We ran r2SCAN+rVV10 on a free-standing (0001) film of 7 cation layers cut from wurtzite (P63mc) ZnO (2×2 cell, with 2 × (OH⁻ added on the positive face and H⁺ added on the negative face), doped with 1 Mg for Zn per 36 Å² cell, dopants in the outermost cation layer at the polarization's positive face) (remark: not checked against measurements) and found that its mean effective coordination number of Mg is 4.9, its mean bond length of Mg is 2.070 Å, its mean Bader charge of Mg is 1.69 e and its mean change in the bond vectors far from the dopants is 0.00 Å.